Q: What does r2SCAN meta-GGA give for KZr₅N₆ in P-3m1, No. 164?
A: The ρ_calc is 6.11 g/cm³, the formation energy with respect to competing phases is 14 meV per atom, the E_coh is 6.57 eV per atom and the total DOS at the Fermi energy is 0.24 per eV per atom.